r²SCAN on r²SCAN+rVV10 geometries run on Ru(0001), with a quarter layer of O in hcp hollows (2×2), surface Ru atom (bonded to 9 Ru, and to Cl of the adsorbate; 1.2 Å below the adsorbate-free surface's top heavy atom) beside intact adsorbed SiMe2Cl2, coverage 0.99 per nm² (remark: at best metastable, as a reacted form is lower) finished: ground-state QTAIM charge of Ru = 0.07 e, QTAIM charge of Ru in the presence of the core hole, including the hole's charge = -0.22 e